compound	space group	case	method	remark	formation energy [eV]
W$_{2}$MoSi$_{6}$	C222, orthorhombic	neutral vacant Mo site (VMo), 36-atom cell, from the pure elements	PBE	-	2.56
C15 ZrNi$_{2}$	-	neutral Ni antisite on the Zr site (NiZr), 24-atom cell, Ni-rich	MACE-MPA-0 (machine-learned potential)	-	-1.40
ordered Ga$_{0.75}$Al$_{0.25}$P$_{0.75}$As$_{0.25}$	R3m, rhombohedral	neutral vacant P site (VP) (site 3 of 3), 32-atom cell, from the pure elements	PET-OMat-S+D3(BJ) (machine-learned potential)	-	3.29
Hf3ZrO8	P-4m2	neutral Zr interstitial, 48-atom cell, from the pure elements	PBE	doubtful: it includes the strain energy of another functional's geometry	4.12
MnSe	R-3m, rhombohedral	neutral H interstitial ($\mathrm{H_{i}}$), 28-atom cell, Se-rich	PBEsol	-	1.21
LiLa$_{4}$CuO$_{8}$	Cmmm, orthorhombic	neutral F interstitial ($\mathrm{F_{i}}$), 28-atom cell, from the pure elements	SevenNet-0 (machine-learned potential)	-	-1.66
ordered In$_{0.8}$Ga$_{0.2}$P$_{0.6}$As$_{0.4}$	Cm, monoclinic	neutral vacant In site (VIn) (next to 3 As and 1 P), 30-atom cell, from the pure elements	PBE+D4	doubtful: it includes the strain energy of another functional's geometry	3.53
Nb3CN2	P-6m2	neutral Nb vacancy (next to 6 N), 24-atom cell, from the pure elements	rev-vdW-DF2	doubtful: it includes the strain energy of another functional's geometry	4.27
ordered MoS$_{0.5}$Se$_{0.75}$Te$_{0.75}$	P3m1, trigonal	neutral vacant Te site (VTe) (site 2 of 3), 36-atom cell, from the pure elements	r2SCAN+rVV10	-	2.00
TiGeSi	Fdd2, orthorhombic	neutral H interstitial ($\mathrm{H_{i}}$), 36-atom cell, from the pure elements	PBEsol	-	0.25
LiZn3	P63/mmc	neutral Zn-on-Li antisite, 24-atom cell, Zn-rich	PBE	-	-0.08
Li$_{2}$SiO$_{3}$	Cmc2$_{1}$, orthorhombic	neutral interstitial O ($\mathrm{O_{i}}$), 48-atom cell, from the pure elements	PW91	doubtful: it includes the strain energy of another functional's geometry	2.23
LaTaO4	Cmc21	neutral H interstitial, 24-atom cell, from the pure elements	LDA	-	1.27
BiSb3Se6	-	neutral Se vacancy (site 1 of 6) in a sheet, 20-atom cell, from the pure elements	PET-OMat-S (machine-learned potential)	-	1.50
SeS	P2, monoclinic	neutral O interstitial ($\mathrm{O_{i}}$), 24-atom cell, Se-rich	TPSS	doubtful: it includes the strain energy of another functional's geometry	-0.34
Sc$_{2}$PbSnO$_{6}$	R3, rhombohedral	neutral H interstitial ($\mathrm{H_{i}}$), 30-atom cell, from the pure elements	MACE-MPA-0 (machine-learned potential)	-	0.13